TiMo2Si2C5 in R3m, -2% biaxial strain in the (0001) plane
functional: DFT (r2SCAN)
volume: 11.5 Å³ per atom

monoclinic InGa<sub>2</sub>PSb<sub>2</sub> in Cm, monoclinic
functional: DFT-PBEsol
lowest optical phonon at the zone centre (negative if imaginary): 43.11 cm⁻¹
mean lattice thermal conductivity at 300 K: 10.92 W/(m K)
mean lattice thermal conductivity at 300 K with a single isotope of each element: 11.03 W/(m K)

trigonal Ca<sub>2</sub>PH in P-3m1, trigonal
functional: SCAN+rVV10
remark: doubtful
hole mass (harmonic mean over directions): 0.994 m_e

trigonal KLiBe<sub>2</sub>As<sub>2</sub> in P-3m1, trigonal
functional: DFT-PBEsol
elastic constant C13: 23.75 GPa
elastic constant C33: 21.32 GPa
elastic constant C44: 23.83 GPa
Poisson's ratio (Hill average): 0.186
longitudinal speed of sound in a polycrystal: 4.854 km/s
transverse speed of sound in a polycrystal: 3.014 km/s

tetragonal Ga<sub>2</sub>SbS<sub>4</sub> in I4/m, tetragonal, +1.6% biaxial strain in the (001) plane
functional: DFT (r2SCAN)
remark: without LO-TO splitting
highest zone-center phonon: 392 cm⁻¹

Hf2InAlC in P4/mmm
functional: DFT (r2SCAN)
formation energy: -0.35 eV per atom

rhombohedral CdSiS<sub>3</sub> in R-3, rhombohedral
functional: hybrid DFT (HSE06)
calculated band gap: 2.24 eV

InAlBi2 in P-4m2
functional: DFT (LDA)
lowest optical phonon at the zone centre (negative if imaginary): 24.33 cm⁻¹